Within DFT-HSE06, Hg_Zr in monoclinic zirconia in P21/c (charge -1, spin 1/2, about C1 symmetry, nucleus: Hg with 6 O at 2.12 to 2.43 Å, part of the defect, 2.2 Å from the atom with the most spin) (remark: this charge is never the stable one; the isotropic part lacks core polarization) is found to have an isotropic hyperfine constant a_iso of mercury-199 of -1834 MHz and an anisotropic ¹⁹⁹Hg hyperfine constant b (A∥ = a + 2b) of -115 MHz.
Hg_Sn in rutile tin dioxide in P42/mnm (charge -1, spin 1/2, about C2h symmetry, nucleus: Hg with 6 O at 2.14 to 2.31 Å, part of the defect and with the most spin) was studied in DFT-HSE06 (remark: the isotropic part lacks core polarization), where its isotropic hyperfine constant a_iso of mercury-199 equals -1667 MHz and its anisotropic ¹⁹⁹Hg hyperfine constant b (A∥ = a + 2b) equals -168 MHz.
Hg_Ge in germanium-I (at the measured lattice, charge -1, spin 1/2, about Cs symmetry, nucleus: Hg with 4 Ge at 2.50 to 2.59 Å, part of the defect, 2.59 Å from the atom with the most spin) was studied in r2SCAN on HSE06 geometries (remark: probably depends on the cell's size; sensitive to the k-mesh; the isotropic part lacks core polarization), where its isotropic hyperfine constant a_iso of mercury-199 equals -321 MHz and its anisotropic ¹⁹⁹Hg hyperfine constant b (A∥ = a + 2b) equals 106 MHz.